TASK predicts that O-vacancy defect near the interface of an amorphous ZrO<sub>2</sub> film on amorphous SiO<sub>2</sub> (a-SiO<sub>2</sub> side, 3.1 Å from interface 1, site with 2 Si nearest neighbors) (remark: one site in one model; the same calculation in HSE06 missed its lab check) has an effective correlation energy U_eff at charge state +1 of -0.04 eV.
LAK ΔSCF on r2SCAN geometries gives a Zn atom (with a share of the trapped electrons; neighbours O at 1.94, 2.06 and 2.33 Å; nearest metal Zn at 2.44 Å; 2.71 Å from the defect) at interstitial H (charge -1; as a hydroxyl; nearest metals Zn at 2.2 Å, Zn at 2.4 Å, Zn at 2.4 Å, In at 2.6 Å and Zn at 2.7 Å) in a-InZnO (In:Zn = 1:3) (remark: not checked against measurements; a learned potential made the glass; it may ionize in a larger cell; metals trap two of the electrons, and in HSE06 such forms are almost never as stable as charge +1; includes a lasting rearrangement of the glass; without the cell's charged background, about 0.2 eV higher per unit of positive charge) a Zn 2p chemical shift in binding energy, referenced to the average of all Zn sites in the defect-free film of 0.08 eV.
scalar-relativistic ωB97M-V predicts that an isolated neutral Ag–Tl atom pair (lowest state found, referenced to the free atoms) (remark: not checked against measurements) has an interaction energy at a separation of 0.4 Å of 8406.1 eV, an interaction energy at a separation of 0.45 Å of 5870.2 eV, an interaction energy at a separation of 0.5 Å of 4235.9 eV, an interaction energy at a separation of 0.6 Å of 2366.3 eV, an interaction energy at a separation of 0.7 Å of 1369.3 eV and an interaction energy at a separation of 0.8 Å of 812.6 eV.
LAK on r2SCAN geometries predicts that a Ga atom (bonded to 4 O; 3.69 Å from the defect) at an O vacancy (charge 0; the missing O was bonded to 2 Ga and 1 Zn; nearest metals Ga at 1.5 Å, Ga at 1.6 Å, Zn at 1.9 Å, Zn at 3.1 Å and Ga at 3.7 Å) in low-density a-InGaZnO<sub>4</sub> (ρ = 5.24 g/cm³) (remark: such values missed their lab check; a learned potential made the glass) has a ⁷¹Ga C_Q of -12.4 MHz.
BEEF-vdW on rescaled rev-vdW-DF2 geometries gives atomic carbon occupying a subsurface interstice of aluminum/nickel-terminated NiAl(110) (1.4 × 10¹⁴ C atoms/cm², most stable position down to a depth of 2.15 Å) (remark: the same calculation in rev-vdW-DF2 missed its lab check on pure metals) a ΔE<sub>abs</sub> of C vs. gas-phase CH<sub>4</sub> − 2 H<sub>2</sub> (negative = exothermic) of 3.17 eV and an energy referenced to carbon adsorbed on the surface of 0.91 eV.
LAK predicts that CaNiGe2 (Cmcm) (r2SCAN structure, axes c < a < b) has a ballistic-limit conductance per cross-sectional area, current crossing the (111) plane of 0.579 ×10¹⁵ S/m².
optB88-vdW//rev-vdW-DF2 predicts that CH<sub>3</sub>C(CH<sub>2</sub>)N surface species on a TaSi<sub>2</sub>(10-12) slab with silicon termination (remark: the same calculation in rev-vdW-DF2 missed its lab check; the surface itself rearranges) has an energy of formation from CH<sub>4</sub>(g), NH<sub>3</sub>(g) and H<sub>2</sub>(g) of 1.64 eV.
r2SCAN + transition-state theory with r2SCAN vibrations predicts that yttrium monosilicide (YSi) (Cmcm) (Si-rich by 0.2 at.%) (remark: this method missed its lab check on diffusion in compounds; a lower path may exist) has an activation energy for net-transport (non-tracer) diffusion of whole formula units along the b axis at 300 °C of 3.02 eV, a lg(D<sub>∥b</sub>/(cm²/s)) for net, non-tracer transport of complete formula units, T = 100 °C of -42.5, a lg(D<sub>∥b</sub>/(cm²/s)) for net, non-tracer transport of complete formula units, T = 300 °C of -28.2, a lg(D<sub>∥b</sub>/(cm²/s)) for net, non-tracer transport of complete formula units, T = 400 °C of -24.3, a b-axis D<sub>0</sub> of the net-transport diffusivity of complete formula units, not tracer of 0.02 cm²/s and a pressure-derived activation volume V<sub>a</sub> of the formula-unit mass-transport diffusivity (non-tracer), along [010] of 0.17 atomic volumes.
r2SCAN predicts that interstitial carbon near the 4H-SiC(11-20)/SiO<sub>2</sub> interface (6.4 Å into the 4H-SiC from interface 1, bonded to 1 C + 2 Si at charge +2, bonded to 1 C + 3 Si at charge -2) (remark: one site in one model; the same calculation in HSE06 missed its lab check) has an effective correlation energy U_eff at charge state +1 of 0.62 eV, an effective correlation energy U_eff at charge state 0 of 0.90 eV and an effective correlation energy U_eff at charge state -1 of 0.28 eV.
r2SCAN on r2SCAN+rVV10 geometries predicts that the reaction Si-N + NH3 → Si-NH2 + H-N of one molecule with one Si-N bond in Hf<sub>2</sub>Si<sub>2</sub>O<sub>5</sub>N<sub>2</sub> with an amorphous structure (at the bond with the most stable TS found) (remark: barely checked against measurements; a learned potential made the glass; probably about 0.2 eV too low, to judge by coupled cluster on molecules; the search is unsure in glasses with a metal; a higher saddle may lie on the way; includes the molecule's move from another atom, where it may react more easily) has an activation energy relative to the molecule's lowest-energy state next to the bond of 0.39 eV.
rev-vdW-DF2 gives a parallel bilayer of MoSe2 sliding from AbA BcB to AbA CaC stacking (at -4% biaxial strain, sites lettered from the bottom, anions in capitals) (remark: the same calculation in r2SCAN+rVV10 missed its lab check; sensitive to the choice of valence shells) a FK-model width of a shear domain boundary of 4.48 nm.
transition-state theory on optB88-vdW//r2SCAN+rVV10 predicts that the reaction HfCp(NMe2)3 → C11H22HfN3* + H* (by C-H scission; HfCp(NMe2)3 = (cyclopentadienyl)tris(dimethylamido)hafnium) at a full inhibitor layer of 2,2,6,6-tetramethyl-3,5-heptanedione (enol) (bound by Hthd → C11H19O2* + ½ H2; 1.9 per nm²) on bare Ru(0001) (1.57 nm² cell, gas at 10 Pa) (remark: not checked against measurements; with estimated vibrations) has an Arrhenius parameter E<sub>a</sub> for the rate constant from the adsorbed state at 250 °C of 2.10 eV, a log10[k(250 °C)/s⁻¹] for the adsorbed precursor state reacting of -11.8 and a log10 of the reaction probability per impingement at T = 250 °C of -23.6.
optB88-vdW//r2SCAN+rVV10 gives the reaction AlMe2(OiPr) → AlCH3* + CH3* + C3H7O* (in which further bonds part too; AlMe2(OiPr) = isopropoxodimethylaluminium) on bare Co(0001) (0.84 nm² cell) (remark: not checked against measurements; other bonds change too) a final-state energy with products adsorbed, relative to reactants at infinite separation of -1.66 eV.
r2SCAN gives an O atom (bonded to 3 Ga; 3.60 Å from the defect) at interstitial H (charge +1; as a hydroxyl; nearest metals Ga at 2.4 Å, Ga at 2.5 Å, Ga at 2.8 Å, Ga at 3.3 Å and Ga at 3.3 Å) in glassy Ga<sub>2</sub>O<sub>3</sub> (remark: such values missed their lab check; a learned potential made the glass; includes a lasting rearrangement of the glass) a ¹⁷O quadrupolar coupling constant C_Q of 5.41 MHz and an EFG tensor asymmetry of 0.44.
r2SCAN+rVV10 predicts that the etch step CHF3(g) → CHF2 (on 1 Cu) + F (on 3 Cu) (CHF3 breaking its C-F bond) on Cu (111) surface, no adsorbates (A = 0.88 nm² per surface cell) (remark: not checked against measurements) has a reactant adsorption energy before reaction (negative means binding) of -0.22 eV and a product energy with respect to the separated reactants of 0.05 eV.
r2SCAN+rVV10 gives t-ZrO<sub>2</sub>:Sr (P42/nmc) with 3.12% Sr on the cation sublattice and 1.56% charge-compensating V_O on the O sublattice (on a (001) polar-phase template at -2% epitaxial strain, in its own energetically favored orientation, one Zr<sub>31</sub>SrO<sub>63</sub> quasirandom configuration) an effective coordination of Sr atoms of 6.8, a mean bond length at Sr sites of 2.432 Å, an effective coordination of Zr atoms of 6.5, a mean bond length at Zr sites of 2.144 Å, an effective coordination of O atoms of 3.3 and a mean bond length at O sites of 2.147 Å.
HSE06 on r2SCAN+rVV10 geometries gives wurtzite Al<sub>0.67</sub>Sc<sub>0.33</sub>N containing 12.5 at.% indium relative to total cations (cell relaxed to zero stress, single Al<sub>26</sub>Sc<sub>16</sub>In<sub>6</sub>N<sub>48</sub> SQS, lowest-energy polarization inversion path found with no imposed uniformity, 48 f.u.) a calculated bandgap (at the transition state) of 3.65 eV.
transition-state theory on rev-vdW-DF2//r2SCAN+rVV10 predicts that Mo(CO)6 adsorbed on a full inhibitor layer of acetylacetone (enol) (bound by Hacac + OH* → C5H7O2* + H2O; 3.6 per nm²) on a-Al<sub>2</sub>O<sub>3</sub> slab with 7.2 surface OH per nm² (1.11 nm² surface unit cell, gas-phase pressure of 10 Pa) (remark: not checked against measurements; one patch of a glass that a learned potential made; the slab has a lower form; with estimated vibrations) has a log₁₀ of the equilibrium fractional surface coverage of the undissociated molecule at 250 °C, reactions excluded of -9.9.
r2SCAN with HSE06 band edges predicts that the oxygen interstitial in FeSi-type ruthenium monosilicide (P2<sub>1</sub>3) (remark: a further charge may be stable; a lower state may be missing; this method missed its lab check) has a stable dopant charge state q (the only one) of 0.00 e.
DLPNO-CCSD(T)/CBS//B3LYP-D4 plus ωB97M-V/SMD solvation predicts that the CH<sub>3</sub>C(O)OOH + SiH<sub>3</sub>F reaction yielding CH<sub>3</sub>COOH + SiH<sub>2</sub>F(OH) in water (non-ionized species at 1 mol·L⁻¹ in pure water, solvent not modeled explicitly) (remark: checked against only a few measurements) has a free-energy change ΔG from reactants to products at 25 °C of -455.7 kJ mol⁻¹.
ωB97M-V//ωB97X-D3(BJ) predicts that gaseous ScF3 (name: scandium trifluoride) (remark: not checked against measurements) has an ionisation energy (vertical) of 14.17 eV, a vertical EA of 0.72 eV, an EA_ad of 0.93 eV and an anion vertical detachment energy of 1.20 eV.
HSE06 at r2SCAN's lattice gives Si on C's site next to interstitial H in 4H-SiC (P63mc) (4H polytype, charge +1, Cs symmetry) a length of the shortest H–Si bond at the defect center of 1.480 Å.
HSE06 predicts that the phosphorus interstitial in cubic yttrium oxide (Ia-3) (atoms exchanged with reservoirs of the pure elements) (remark: a lower state may be missing; an unsure finite-size correction; not checked against measurements) has a ΔE<sub>f</sub>(q = +5) with the Fermi energy at the VBM of -10.62 eV.
PBE0-D3(BJ)/SMD//B3LYP-D4 with no outer waters gives the binding of C<sub>6</sub>H<sub>5</sub>O<sub>7</sub>³⁻ to [Sr(H<sub>2</sub>O)<sub>9</sub>]²⁺ in water to give [Sr(C<sub>6</sub>H<sub>5</sub>O<sub>7</sub>)(H<sub>2</sub>O)<sub>5</sub>]⁻ and 4 H<sub>2</sub>O (ligand, in any protonation state: citrate) (remark: the same calculation in ωB97M-V/SMD missed its lab check; the method's mean absolute error on like measurements is 8.8 log units) a common logarithm of the equilibrium binding constant at 25 °C of 13.4.
r2SCAN+rVV10 gives FE Hf<sub>0.5</sub>Zr<sub>0.5</sub>O<sub>2</sub>(111) (Pca2_1) between N-terminated VN(111) plates with no voltage across them (6 cation planes thick, ordered alloy, rock-salt VN strained to fit the film, abrupt single-domain model, polarization counted from cubic fluorite, at the interface that the polarization points away from) (remark: not checked against measurements; the electrode is strained by up to 6.9%; an electrode reconstructed) an interplanar distance from the film's interfacial cation layer to the nearest electrode plane of 3.39 Å, a first-layer buckling of the electrode of 0.18 Å, an electrode Bader charge (half nearest the interface) of 0.82 e/nm², an average Bader charge per O atom in the film's outermost O layer of -1.28 e and a greatest out-of-plane protrusion of the film's O atoms past its interfacial cation layer of 1.12 Å.
CCSD(T)//ωB97X-D3(BJ) predicts that the gas-phase dissociative ionization e⁻ + ZnH(SiMe3) → Zn(SiMe3)⁺ + H + 2 e⁻ (remark: not checked against measurements) has a thermochemical onset at 0 K of 9.17 eV.
HSE06 on r2SCAN geometries gives an O atom (neighbours Ga at 1.96 Å (which has 4 O), Ga at 1.96 Å (5 O), Ga at 2.01 Å (5 O), Ga at 2.12 Å (4 O); 2.38 Å from the defect) at an O vacancy (charge +1; the missing O was bonded to 2 Ga and 1 Zn; nearest metals Ga at 1.6 Å, Ga at 1.7 Å, Zn at 2.2 Å, Ga at 2.9 Å and Ga at 3.2 Å) in a-GaZnO (Ga:Zn = 5:1) (remark: a learned potential made the glass; this form is never the stable one in HSE06) a spin-up minus spin-down s-electron count in the atomic PAW sphere of 0.018 electrons and a p component of the local spin magnetization in the PAW sphere of 0.106 electrons.
B3LYP-D4/C-PCM predicts that the first transition state in the aqueous cleavage of the Si-O bond of Si(CH3)2-O in the ring Si(CH3)2O(SiH2O)2 (a cluster model of a low-k organosilicate) by OH⁻ (3 further explicit waters, etchant at 1 mol/L, associative path; at this point: Si-O forms) has a r(Si–O_leaving) of 1.717 Å, a magnitude of the imaginary vibrational frequency of 121 cm-1, a length of the forming Si–O bond of 2.577 Å and an entering group–reaction centre–leaving group angle of 174 °.
PBEsol gives carbon atoms randomly occupying silicon lattice sites in nickel disilicide (NiSi<sub>2</sub>) (Fm-3m) (2.9 defects per 100 lattice sites, i.e. 4% of the Si sublattice) a typical C–C NN distance of 3.59 Å, a typical shortest C–Ni distance for each C atom of 2.22 Å, a typical shortest C–Si distance for each C atom of 2.57 Å, a typical Ni–Ni NN distance of 3.76 Å, a typical shortest Ni–Si distance for each Ni atom of 2.31 Å and a typical Si–Si NN distance of 2.65 Å.
r2SCAN gives an O atom (bonded to 2 Ga and 1 Zn at 1.83 to 1.94 Å) in amorphous indium gallium zinc oxide with an atomic ratio of In:Ga:Zn = 1:3:6 (pristine structure from quench run 3) (remark: such values missed their lab check; a learned potential made the glass) a ¹⁷O quadrupolar coupling constant C_Q of 5.61 MHz and an EFG tensor asymmetry of 0.72.
transition-state theory on r2SCAN+rVV10 predicts that the reaction O-H* + Hf(MeCp)2Me(OMe) → O-Hf(MeCp)2Me* + MeOH (Hf(MeCp)2Me(OMe) = methoxo(methyl)bis(methylcyclopentadienyl)hafnium) on hydroxylated (-111) surface of monoclinic ZrO<sub>2</sub>, with 4.5 bridging OH groups per nm² (1.33 nm² surface unit cell, gas-phase pressure of 10 Pa) (remark: this method missed its lab check on sticking probabilities; a lower path may exist; includes a rearrangement of the surface) has a log10(r<sub>net</sub> / s⁻¹) per site at 150 °C, competing reactions neglected of 4.1, a log10(r<sub>net</sub> / s⁻¹) per site at 250 °C, competing reactions neglected of 4.1, a log10(r<sub>net</sub> / s⁻¹) per site at 350 °C, competing reactions neglected of 3.6 and a log10(r<sub>net</sub> / s⁻¹) per site at 450 °C, competing reactions neglected of 2.8.
r2SCAN+rVV10 predicts that brookite TiO<sub>2</sub>:Er (2 Er_Ti + 1 V_O per 16 f.u.) (most stable of the configurations tested, unstressed, P1 space group) (remark: not checked against measurements; the brookite cell's phonons weren't tested) has an average distance from Ti to its bonded neighbors of 1.925 Å, a Ti-site ECoN of 5.3, an average distance from Er to its bonded neighbors of 2.195 Å and an Er-site ECoN of 5.8.